First-principles data

Compound; Symmetry; System; Theory; Result
WHfO5; No. 25; -1% biaxial strain in the (001) plane; DFT-r2SCAN; "longest O bond length in the first coordination shell 2.092 Å; (001) out-of-plane strain 0.390 %"
Cd2Mg5O7; No. 139; +3% biaxial strain in the (001) plane, other dimensions held; PET-MAD-S 1.6 (machine-learned potential); "E_strained − E_unstrained 19.61 meV per atom; mean in-plane stress σ∥ (positive = tensile) 8.930 GPa"